First-principles data

At the r2SCAN level, Zn2Si2As3P (space group C2) shows an average vibrational frequency of the zinc atoms of 153 cm-1, an average vibrational frequency of the silicon atoms of 346 cm-1, an average vibrational frequency of the arsenic atoms of 186 cm-1 and an average vibrational frequency of the phosphorus atoms of 310 cm-1.
According to r2SCAN, Ni8GeSi7 (space group P-1) has an average vibrational frequency of the nickel atoms of 210 cm-1, an average vibrational frequency of the germanium atoms of 192 cm-1 and an average vibrational frequency of the silicon atoms of 309 cm-1.
At the r²SCAN+rVV10 level, HgZnSe2 (space group Pna21) shows an average vibrational frequency of the mercury atoms of 60 cm-1, an average vibrational frequency of the zinc atoms of 145 cm-1 and an average vibrational frequency of the selenium atoms of 154 cm-1.
At the r²SCAN+U level, fayalite (Fe2SiO4) shows an average vibrational frequency of the iron atoms of 198 cm-1, an average vibrational frequency of the silicon atoms of 576 cm-1 and an average vibrational frequency of the oxygen atoms of 473 cm-1.